DFT results

LAK on r2SCAN geometries run on amorphous InGaZnO4 (cooled at 270 K/ps), O atom (bonded to 2 In and 1 Ga; 3.18 Å from the defect) at an O vacancy (charge 0; the missing O was bonded to 2 In and 1 Ga; nearest metals In at 1.7 Å, In at 2.1 Å, Ga at 2.4 Å, Ga at 3.1 Å and Ga at 3.4 Å) (remark: such values missed their lab check; a learned potential made the glass; the structure isn't a minimum in HSE06) finished: ¹⁷O quadrupolar coupling constant C_Q = 5.14 MHz